NbMoS₂Se₂ (P3m1), -1.6% biaxial strain in the (0001) plane by PBE → calculated band-gap energy 0.00 eV
FeCoNi (I4mm) by revTPSS → calculated band-gap energy 0.00 eV